Computed values

We ran DFT-PBEsol on monoclinic LaO₈Ta₂Y (C2) and found that its effective mass of electrons is 1.34 m_0.
We ran DFT-r2SCAN on tetragonal AlGaIn₂Sb₄ (I-42m) and found that its effective mass of electrons is 0.03 m_0.
When monoclinic BaS₃Se (P2₁/m) is calculated with DFT-PBEsol, the effective mass of electrons is 0.41 m_0.
When a sheet of Sb4Se3S3 is calculated with DFT (LDA), the effective mass of electrons is 0.28 m_0.
We ran DFT-PBEsol on monoclinic Al₂CdGa₂HgTe₈ (C2) (remark: doubtful) and found that its effective mass of electrons is 0.14 m_0.
When zinc blende CdTe (F-43m) is calculated with DFT-PBE, the effective mass of electrons is 0.05 m_0. In the lab, it shows an electron mass of 0.111 m_e.
When ZrSeS2 (Pm) is calculated with DFT (LDA), the effective mass of electrons is 0.69 m_0.
We ran AM05 on rhombohedral BiI₆Sb (R-3) and found that its effective mass of electrons is 0.56 m_0.
We ran LAK on rhombohedral GeSb₂Se₂Te₂ (R3m) (remark: doubtful) and found that its effective mass of electrons is 0.16 m_0.
We ran DFT-PBEsol on rhombohedral Al₆CaO₁₃Sr₃ (R3m) and found that its effective mass of electrons is 0.45 m_0.
When a sheet of In2TeSe (R3m) (3 layers) is calculated with PBE+D3(BJ), the effective mass of electrons is 0.13 m_0.
We ran DFT (LDA) on orthorhombic C₂GeO₆ (C222) and found that its effective mass of electrons is 0.84 m_0.
We ran PW91 on monoclinic Cd₂S₃SeZn₂ (Cm) and found that its effective mass of electrons is 0.13 m_0.
When Al2PAs (R3m) is calculated with PBE+D3(BJ), the effective mass of electrons is 0.32 m_0.
When a sheet of Sb2OTe2 (C2/m) (2 layers) is calculated with PBEsol+D3(BJ), the effective mass of electrons is 1.10 m_0.
We ran DFT-PBE on orthorhombic Br₂Cd₃Cl₂F₂ (Fmmm) and found that its effective mass of electrons is 0.30 m_0.
We ran DFT (LDA) on CdZnAl3GaO8 (R3m) and found that its effective mass of electrons is 0.31 m_0.
We ran DFT-PBE on monoclinic ordered SnSe₁.₂₅S₀.₇₅ (Cm) and found that its effective mass of electrons is 0.41 m_0.
We ran DFT (LDA) on an atomically thin sheet of hexagonal BN (P-6m2) (2-layer) and found that its effective mass of electrons is 0.50 m_0.
When a sheet of SrH4O3 (Pmc21) (2 layers) is calculated with revPBE+D3(BJ), the effective mass of electrons is 0.53 m_0.
When an atomically thin sheet of trigonal AgP₂S₆Sc (P-31c) (number of layers: 1) is calculated with r2SCAN+D3(BJ) (remark: doubtful), the effective mass of electrons is 6.36 m_0.
We ran r2SCAN+rVV10 on tetragonal CdMg₅O₁₂Pb₆ (I4mm) and found that its effective mass of electrons is 0.43 m_0.
When an atomically thin sheet of 3R-MoS₂ (R3m) (number of layers: 1) is calculated with PBE+D3(BJ), the effective mass of electrons is 0.48 m_0.
We ran DFT-PBE on rhombohedral Cd₃SeTe₃Zn (R3m) and found that its effective mass of electrons is 0.05 m_0.
We ran DFT-PBEsol on YScInGaN4 (P2/m) and found that its effective mass of electrons is 0.45 m_0.
We ran DFT-PBEsol on monoclinic GaInO₈Sc₂Zn₂ (Cm) and found that its effective mass of electrons is 0.26 m_0.
When cubic CsI₆PtRb (F-43m) is calculated with DFT-PBEsol (remark: doubtful: the gap is so narrow that the bands may be inverted), the effective mass of electrons is 0.30 m_0.
We ran PBE+D3(BJ) on orthorhombic ClFK₂ (Pma2) and found that its effective mass of electrons is 0.51 m_0.
We ran DFT-PBEsol on hexagonal ordered AlAs₀.₇₅P₀.₂₅ (P6₃mc) (remark: doubtful) and found that its effective mass of electrons is 0.31 m_0.
We ran DFT-PBE on trigonal Ba₂O₉Sn₃Sr (P-3m1) and found that its effective mass of electrons is 0.14 m_0.
We ran WC on monoclinic AlIn₃S₈Sr₂ (Pm) and found that its effective mass of electrons is 0.29 m_0.
When an atomically thin sheet of 2H-I₂Pb (3-layer) is calculated with DFT (LDA), the effective mass of electrons is 0.23 m_0.